DFT results

With r2SCAN+rVV10, we obtain for a neutral Tl vacancy in CsTlBr4 (P21/c) a vacancy-induced change in total magnetic moment of 1 Bohr magnetons. Calculations on a neutral Ir vacancy in Ir2Co (Immm, No. 71) with r2SCAN yield a vacancy-induced change in total magnetic moment of 1.55 Bohr magnetons. With r2SCAN+U, we obtain for a neutral O vacancy in AlFeLi2O4 (Pc, No. 7) a vacancy-induced change in total magnetic moment of 0.00 Bohr magnetons. With r2SCAN, we obtain for a neutral N vacancy in Zr6CN (P-31c) a vacancy-induced change in total magnetic moment of 0.00 Bohr magnetons.